Tl2SnF2Br2Cl2 (C2/m) by DFT-LDA (remark: doubtful: it includes the strain energy of another functional's geometry) => ΔH_mix relative to Tl2SnF2Cl4 (C2/m) and Tl2SnF2Br4 (C2/m) -2.190 meV per atom